First-principles data

Q: What does r2SCAN+U+rVV10 give for trigonal PbMnBr6 (space group P-31m)?
A: The hole mass (in the ab plane) is 1.9 m_e and the hole mass (along c) is 0.53 m_e.

Q: What does r2SCAN+rVV10 give for triclinic C30H30N2O16Y2 (space group P-1)?
A: The shear modulus is 9.4 GPa, the Young's modulus is 24.7 GPa, the Poisson ratio is 0.31, the density is 1.82 g/cm³, the hydrostatic bulk modulus is 15.4 GPa and the universal anisotropy index is 11.